Calculated properties

r2SCAN gives an In atom (bonded to 5 O; to 6 O without the defect; 3.64 Å from the defect) at an O vacancy holding two H (charge 0; as two H on metals; the missing O was bonded to 3 In; nearest metals In at 1.8 Å, In at 2.2 Å, In at 2.3 Å, In at 3.1 Å and In at 3.3 Å) in amorphous ternary oxide containing indium and zinc in a mole ratio of 5 to 1 (remark: such values missed their lab check, which had only other elements; a learned potential made the glass; includes a lasting rearrangement of the glass) a ¹¹⁵In quadrupole coupling C_Q (eQV_zz/h) of 203 MHz and an asymmetry parameter η of the electric field gradient tensor of 0.12. HSE06 on r²SCAN geometries predicts that an In atom (bonded to 5 O; to 6 O without the defect; 2.45 Å from the defect) at an O vacancy (charge +2; the missing O was bonded to 4 In; nearest metals In at 2.2 Å, In at 2.4 Å, In at 2.5 Å, In at 2.5 Å and In at 3.0 Å) in amorphous oxide with a metal composition of In:Ga:Zn = 3:2:1 (remark: such values missed their lab check, which had only other elements; a learned potential made the glass) has a ¹¹⁵In quadrupole coupling C_Q (eQV_zz/h) of -276 MHz. HSE06 on r²SCAN geometries gives an In atom (bonded to 6 O; 2.65 Å from the defect) at an O vacancy holding two H (charge +2; as one H on metal and a hydroxyl; the missing O was bonded to 1 In and 2 Ga; nearest metals Ga at 2.0 Å, Ga at 2.1 Å, In at 2.4 Å, In at 3.0 Å and Ga at 3.7 Å) in amorphous ternary oxide containing indium and gallium in a mole ratio of 2 to 1 (remark: such values missed their lab check, which had only other elements; a learned potential made the glass) a ¹¹⁵In quadrupole coupling C_Q (eQV_zz/h) of 266 MHz. LAK on r²SCAN geometries gives an In atom (neighbours O at 2.06, 2.09, 2.09, 2.09 and 2.28 Å; nearest metal In at 3.25 Å; 2.26 Å from the defect) at an O vacancy (charge +2; the missing O was bonded to 3 In and 1 Zn; nearest metals In at 2.3 Å, In at 2.3 Å, In at 2.6 Å, Zn at 2.7 Å and In at 3.3 Å) in amorphous ternary oxide containing indium and zinc in a mole ratio of 2 to 1 (remark: such values missed their lab check, which had only other elements; a learned potential made the glass; includes a lasting rearrangement of the glass) a ¹¹⁵In quadrupole coupling C_Q (eQV_zz/h) of -207 MHz and an asymmetry parameter η of the electric field gradient tensor of 0.22. LAK on r²SCAN geometries predicts that an In atom (bonded to 6 O; 3.27 Å from the defect) at interstitial H (charge -1; as a hydroxyl; nearest metals Ga at 2.7 Å, Ga at 2.7 Å, In at 2.8 Å, In at 2.8 Å and Ga at 3.2 Å) in amorphous ternary oxide containing indium and gallium in a mole ratio of 3 to 1 (remark: such values missed their lab check, which had only other elements; a learned potential made the glass; metals trap two of the electrons, and in HSE06 such forms are almost never as stable as charge +1; includes a lasting rearrangement of the glass) has a ¹¹⁵In quadrupole coupling C_Q (eQV_zz/h) of -162 MHz. r²SCAN with semicore states gives an In atom (bonded to 6 O at 2.09 to 2.53 Å) in amorphous In2O3 (defect-free, quenched sample 6) (remark: such values missed their lab check, which had only other elements; a learned potential made the glass) a ¹¹⁵In quadrupole coupling C_Q (eQV_zz/h) of 355 MHz. r2SCAN gives an In atom (bonded to 5 O; 2.64 Å from the defect) at interstitial H (charge +1; as a hydroxyl; nearest metals In at 2.6 Å, Ga at 2.7 Å, In at 2.7 Å, In at 3.3 Å and In at 3.4 Å) in amorphous oxide with a metal composition of In:Ga:Zn = 10:1:1 (remark: such values missed their lab check, which had only other elements; a learned potential made the glass; includes a lasting rearrangement of the glass; the sign means little, as η is near 1) a ¹¹⁵In quadrupole coupling C_Q (eQV_zz/h) of 205 MHz and an asymmetry parameter η of the electric field gradient tensor of 0.91.